NaHF2 in I4/mcm
functional: HSE06
calculated band gap: 9.22 eV

calcium superoxide in #86
functional: r2SCAN
net magnetic moment: 0.40 μB/atom

NaEu2Cl6 in #147
functional: r2SCAN
largest atomic moment: 6.48 μB
magnetisation: 0.71 T
size of the spin polarisation at Fermi level: 100 %
lead of parallel spins over the best other order: 2 meV per magnetic atom

Cu2Zn2Ga3P5 in #119
functional: HSE06
calculated least direct gap: 0.97 eV